Compound  Symmetry  Theory  Calculated minimum direct energy gap [eV]  Calculated electronic band gap Eg with SOC included [eV]
spinel Co₃Se₄  Fd3̄m, cubic  DFT (r2SCAN)  0.58  0.28